Calculated properties

We ran r²SCAN on SrCaTi2O6 (I4mm) and found that its mean atomic volume is 11.8 Å3/atom.